Crystal  Case  Functional  Remark  Molecular adsorption energy (negative if bound) [eV]
amorphous SiO2 with 4.1 OH per nm²  pinacolborane adsorbed, 1.45 nm² cell  ωB97M-V//r2SCAN+rVV10  not checked against measurements; one patch of a glass that a learned potential made; the slab has a lower form  -1.03
bare TiN(100) slab  H2O adsorbed on a full inhibitor layer of 3-hexyne (bound by hexyne → C6H9* + ½ H2; 2.8 per nm²), 1.78 nm² periodic slab model  r2SCAN+rVV10  this method missed its lab check on layers' densities and losses  -1.18
clean (0001) facet of Ru  bis(2,4-dimethylpentadienyl)ruthenium adsorbed on a full inhibitor layer of bis(dimethylamino)dimethylsilane (bound by SiMe2(NMe2)2 → SiC6H17N2* + ½ H2; 1.9 per nm²), less one molecule per cell,, 1.57 nm² periodic slab model  rev-vdW-DF2//r2SCAN+rVV10  not checked against measurements  -0.27
non-crystalline Si3N4 with 4.3 surface NH2 and 4.3 surface NH per square nanometer  dichlorodimethylsilane adsorbed, 1.16 nm² periodic slab model  rev-vdW-DF2//r2SCAN+rVV10  not checked against measurements; one patch of a glass that a learned potential made; the slab has a lower form  -0.52